Calculated properties

We ran r2SCAN meta-GGA on tetragonal AgAl<sub>3</sub>As<sub>2</sub>Se<sub>2</sub> (P-4m2) and found that its a-axis lattice constant is 3.991 Å and its c is 11.95 Å. We ran r2SCAN meta-GGA on tetragonal Co<sub>12</sub>TaW<sub>2</sub> (I4/m) (remark: doubtful: it includes the strain energy of another functional's geometry) and found that its formation energy per atom is 0.08 eV atom⁻¹. When orthorhombic IrNi<sub>5</sub> (010) (Amm2) (thickness t = 7.6 Å) is calculated with PET-OMat-S (machine-learned potential), the surface energy σ is 2.35 J m⁻². We ran r2SCAN meta-GGA on monoclinic O<sub>8</sub>Pb<sub>3</sub>Sn (Pm) and found that its cell volume per atom is 13.0 A^3/atom. When a sheet of trigonal PdPtSTe<sub>3</sub> (P3m1) (2 ML) is calculated with HISS+SOC (remark: doubtful), the work function φ is 4.50 eV. When trigonal Al<sub>3</sub>IrPtW<sub>3</sub> (P3) is calculated with r2SCAN meta-GGA, the cell volume per atom is 15.1 A^3/atom. We ran HSE06 hybrid DFT on hexagonal GaSc<sub>3</sub> (0001) (P6<sub>3</sub>/mmc) (thickness t = 9.8 Å) and found that its calculated energy gap is 0.00 eV. When trigonal BaGaIrO<sub>6</sub> (11-20) (P312) (thickness t = 7.8 Å) is calculated with DFT-LDA, the ionization potential is 5.86 eV. We ran DFT (PBEsol) on FeNi5Ga2 (I4/mmm) and found that its a-axis lattice constant is 3.675 Å, its c is 13.29 Å, its ρ is 9.042 g/cc, its ⟨d<sub>NN</sub>⟩ is 2.466 Å and its shortest interatomic distance is 2.461 Å. When tetragonal Cr<sub>2</sub>O<sub>6</sub>Re (P4<sub>2</sub>/mnm) is calculated with TASK, the magnetic moment is 0.78 μB/atom. We ran DFT (PBEsol) on a neutral Sc vacancy in scheelite-type ScVO4 (I41/a) (24-atom cell, from the pure elements) and found that its defect formation energy is 13.74 eV. We ran vdW-DF2 on monoclinic ordered AlAs<sub>0.4</sub>Sb<sub>0.6</sub> (Cm) (remark: doubtful: it includes the strain energy of another functional's geometry) and found that its formation energy per atom is -0.42 eV atom⁻¹.